Within hybrid DFT (HSE06), AlRu2Sc8 [Cm, #8] is found to have a near-Fermi-level density of states (DOS, window half-width ≈ 0.4 eV) of 0.519 states/eV per atom.
Al2Ga5Zn4 [C2/m, #12] was studied in DFT (LDA), where its near-Fermi-level density of states (DOS, window half-width ≈ 0.4 eV) equals 0.340 states/eV per atom.